Computed values

According to r2SCAN with spin–orbit coupling, Cd1 K1 Se3 Y1 [Cmcm] has a spin splitting of the valence band of 0.00 meV, a valence-band spin-splitting strength α$_v$ of 0.00 eV Å, a CB spin splitting of 0.00 meV and a coefficient α of the linear-in-k spin splitting in the conduction band of 0.00 eV Å.
At the r2SCAN with spin–orbit coupling level, Al1 In1 S5 Sr2 [Cmc2$_1$] shows a spin splitting of the valence band of 0.00 meV, a valence-band spin-splitting strength α$_v$ of 0.18 eV Å and a CB spin splitting of 0.00 meV.
At the r2SCAN with spin–orbit coupling level, Cd1 Se4 Sn1 Tl2 [I$\bar{4}$2m] shows a spin splitting of the valence band of 0.00 meV and a CB spin splitting of 0.00 meV.
According to r2SCAN with spin–orbit coupling, Ba1 Ce1 Cl6 [C2/m] has a spin splitting of the valence band of 0.00 meV, a valence-band spin-splitting strength α$_v$ of 0.00 eV Å, a CB spin splitting of 0.00 meV and a coefficient α of the linear-in-k spin splitting in the conduction band of 0.00 eV Å.
According to r2SCAN with spin–orbit coupling, ordered Na$_{0.5}$Li$_{0.5}$GaSi$_2$O$_6$ [C2] has a spin splitting of the valence band of 2 meV and a CB spin splitting of 0.00 meV.
At the r2SCAN with spin–orbit coupling level, Ge1 Li3 Na1 O4 [I4$_1$/a] shows a spin splitting of the valence band of 0.00 meV, a valence-band spin-splitting strength α$_v$ of 0.00 eV Å, a CB spin splitting of 0.00 meV and a coefficient α of the linear-in-k spin splitting in the conduction band of 0.00 eV Å.
According to r2SCAN with spin–orbit coupling, As4 Si2 Sn1 [P$\bar{4}$2m] has a spin splitting of the valence band of 2 meV and a CB spin splitting of 0.00 meV.
According to r2SCAN with spin–orbit coupling, ZnSn2Se4 [C2] has a spin splitting of the valence band of 37 meV, a CB spin splitting of 6 meV and a coefficient α of the linear-in-k spin splitting in the conduction band of 0.25 eV Å.
At the r2SCAN with spin–orbit coupling level, O3 Tl1 V1 [Pbcm] shows a spin splitting of the valence band of 0.00 meV, a valence-band spin-splitting strength α$_v$ of 0.00 eV Å, a CB spin splitting of 0.00 meV and a coefficient α of the linear-in-k spin splitting in the conduction band of 0.00 eV Å.
At the r2SCAN with spin–orbit coupling level, AgTa(PO4)2 [C2/m] shows a spin splitting of the valence band of 0.00 meV, a valence-band spin-splitting strength α$_v$ of 0.00 eV Å, a CB spin splitting of 0.00 meV and a coefficient α of the linear-in-k spin splitting in the conduction band of 0.00 eV Å.
According to r2SCAN with spin–orbit coupling, (NH4)2SO3·H2O [P21/c] has a spin splitting of the valence band of 0.00 meV, a valence-band spin-splitting strength α$_v$ of 0.00 eV Å, a CB spin splitting of 0.00 meV and a coefficient α of the linear-in-k spin splitting in the conduction band of 0.00 eV Å.
At the r2SCAN with spin–orbit coupling level, C$_6$H$_{12}$N$_2$O$_3$ [P$\bar{1}$] shows a spin splitting of the valence band of 0.00 meV, a valence-band spin-splitting strength α$_v$ of 0.00 eV Å, a CB spin splitting of 0.00 meV and a coefficient α of the linear-in-k spin splitting in the conduction band of 0.00 eV Å.
At the r2SCAN with spin–orbit coupling level, MgGa2S4 [I-42m] shows a spin splitting of the valence band of 1 meV and a CB spin splitting of 0.00 meV.
At the r2SCAN with spin–orbit coupling level, Ba2 Bi1 Ca2 O1 Sb1 [I4mm] shows a spin splitting of the valence band of 0.00 meV, a valence-band spin-splitting strength α$_v$ of 0.10 eV Å, a CB spin splitting of 0.00 meV and a coefficient α of the linear-in-k spin splitting in the conduction band of 0.09 eV Å.
At the r2SCAN with spin–orbit coupling level, CaY2O4 [Fd-3m] shows a spin splitting of the valence band of 0.00 meV, a valence-band spin-splitting strength α$_v$ of 0.00 eV Å, a CB spin splitting of 0.00 meV and a coefficient α of the linear-in-k spin splitting in the conduction band of 0.00 eV Å.
According to r2SCAN with spin–orbit coupling, 2H-LiNbS$_2$ [P6$_3$/mmc] has a spin splitting of the valence band of 0.00 meV, a valence-band spin-splitting strength α$_v$ of 0.00 eV Å, a CB spin splitting of 0.00 meV and a coefficient α of the linear-in-k spin splitting in the conduction band of 0.00 eV Å.
At the r2SCAN with spin–orbit coupling level, C$_{12}$H$_{12}$BN$_8$O$_4$PbRe [P$\bar{1}$] shows a spin splitting of the valence band of 0.00 meV, a valence-band spin-splitting strength α$_v$ of 0.00 eV Å, a CB spin splitting of 0.00 meV and a coefficient α of the linear-in-k spin splitting in the conduction band of 0.00 eV Å.
According to r2SCAN with spin–orbit coupling, ordered GeTe$_{0.2}$Se$_{0.8}$ [C2/m] has a spin splitting of the valence band of 0.00 meV, a valence-band spin-splitting strength α$_v$ of 0.00 eV Å, a CB spin splitting of 0.00 meV and a coefficient α of the linear-in-k spin splitting in the conduction band of 0.00 eV Å.
According to r2SCAN with spin–orbit coupling, MgWTe3O12 [P2] has a spin splitting of the valence band of 12 meV, a CB spin splitting of 12 meV and a coefficient α of the linear-in-k spin splitting in the conduction band of 0.19 eV Å.
At the r2SCAN with spin–orbit coupling level, AuS2Br2 [P-1] shows a spin splitting of the valence band of 0.00 meV, a valence-band spin-splitting strength α$_v$ of 0.00 eV Å, a CB spin splitting of 0.00 meV and a coefficient α of the linear-in-k spin splitting in the conduction band of 0.00 eV Å.
At the r2SCAN with spin–orbit coupling level, O12 Rh2 Se4 Sr1 [P2/m] shows a spin splitting of the valence band of 0.00 meV, a valence-band spin-splitting strength α$_v$ of 0.00 eV Å, a CB spin splitting of 0.00 meV and a coefficient α of the linear-in-k spin splitting in the conduction band of 0.00 eV Å.
At the r2SCAN with spin–orbit coupling level, Al2 Mg1 O4 [R3m] shows a spin splitting of the valence band of 0.00 meV and a CB spin splitting of 0.00 meV.
According to r2SCAN with spin–orbit coupling, fluorite-type RaF$_2$ has a spin splitting of the valence band of 0.00 meV, a valence-band spin-splitting strength α$_v$ of 0.00 eV Å, a CB spin splitting of 0.00 meV and a coefficient α of the linear-in-k spin splitting in the conduction band of 0.00 eV Å.
According to r2SCAN with spin–orbit coupling, P1 Pt1 S1 [Pbcn] has a spin splitting of the valence band of 0.00 meV, a valence-band spin-splitting strength α$_v$ of 0.00 eV Å, a CB spin splitting of 0.00 meV and a coefficient α of the linear-in-k spin splitting in the conduction band of 0.00 eV Å.
According to r2SCAN with spin–orbit coupling, B6 O18 Pb8 Zn1 [R$\bar{3}$] has a spin splitting of the valence band of 0.00 meV, a valence-band spin-splitting strength α$_v$ of 0.00 eV Å, a CB spin splitting of 0.00 meV and a coefficient α of the linear-in-k spin splitting in the conduction band of 0.00 eV Å.
According to r2SCAN with spin–orbit coupling, Rb2MoO2S2 [C2/c] has a spin splitting of the valence band of 0.00 meV, a valence-band spin-splitting strength α$_v$ of 0.00 eV Å, a CB spin splitting of 0.00 meV and a coefficient α of the linear-in-k spin splitting in the conduction band of 0.00 eV Å.
At the r2SCAN with spin–orbit coupling level, ordered Ba$_{0.25}$Sr$_{0.75}$TiO$_3$ [I4mm] shows a spin splitting of the valence band of 0.00 meV and a CB spin splitting of 0.00 meV.
According to r2SCAN with spin–orbit coupling, Ag1 Br3 Na2 [Immm] has a spin splitting of the valence band of 0.00 meV, a valence-band spin-splitting strength α$_v$ of 0.00 eV Å, a CB spin splitting of 0.00 meV and a coefficient α of the linear-in-k spin splitting in the conduction band of 0.00 eV Å.
At the r2SCAN with spin–orbit coupling level, ordered Cs$_{0.8}$K$_{0.2}$Br [I4/mmm] shows a spin splitting of the valence band of 0.00 meV, a valence-band spin-splitting strength α$_v$ of 0.00 eV Å, a CB spin splitting of 0.00 meV and a coefficient α of the linear-in-k spin splitting in the conduction band of 0.00 eV Å.
At the r2SCAN with spin–orbit coupling level, potassium sodalite (K$_4$Al$_3$Si$_3$O$_{12}$Cl) shows a spin splitting of the valence band of 0.00 meV and a CB spin splitting of 0.00 meV.
According to r2SCAN with spin–orbit coupling, As2 Mg3 O8 [Cmce] has a spin splitting of the valence band of 0.00 meV, a valence-band spin-splitting strength α$_v$ of 0.00 eV Å, a CB spin splitting of 0.00 meV and a coefficient α of the linear-in-k spin splitting in the conduction band of 0.00 eV Å.
According to r2SCAN with spin–orbit coupling, GaTaO4 [C2/m] has a spin splitting of the valence band of 0.00 meV, a valence-band spin-splitting strength α$_v$ of 0.00 eV Å, a CB spin splitting of 0.00 meV and a coefficient α of the linear-in-k spin splitting in the conduction band of 0.00 eV Å.